Computed values

Formula & Space group & System & measured & Functional & Calculated energy gap [eV] \\
\hline
CdMg2O3 & I-4m2 & - & - & HSE06@PBE & 2.87 \\
trigonal Ge$_5$Si & P3m1 & at a pressure of 1 GPa & - & GW (G₀W₀@PBE) & 0.68 \\
rhombohedral PbGe$_4$Se$_3$Te$_2$ & R3m & - & - & optB88-vdW & 0.61 \\
trigonal Mo$_2$WZrN$_4$ & P$\bar{3}$m1 & biaxially strained by -1.5% in the (11$\bar{2}$0) plane & - & SCAN & 0.00 \\
monoclinic PdAg$_2$P$_2$O$_7$ & C2/c & biaxially strained by -2% in the (010) plane & - & HSE06@PBE & 3.06 \\
alpha-hafnium & - & biaxially strained by +0.75% in the (10$\bar{1}$0) plane & unstrained Hf (hcp, P63/mmc): band gap 0 eV (a metal, no gap) & r2SCAN & 0.00 \\
Mg2AsBr & R3m & at 2 GPa & - & GW (G₀W₀@PBE) & 0.88 \\
tetragonal TiZrHf$_2$O$_8$ & I$\bar{4}$2m & biaxially strained by +3% in the (001) plane & - & r2SCAN0 & 5.80 \\
trigonal Hg$_3$Cd$_2$MgSe$_6$ & P3m1 & - & - & PBE & 0.00 \\
cubic TiSr$_2$GeO$_6$ & Fm$\bar{3}$m & - & - & LDA & 2.64 \\
orthorhombic Sn$_8$STe$_7$ & Pmmm & biaxially strained by -3% in the (100) plane & - & PBEsol & 0.00 \\
tungsten diselenide (WSe$_2$) & - & sheet, +1% equibiaxial in-plane strain & - & GFN1-xTB (tight binding) & 1.89 \\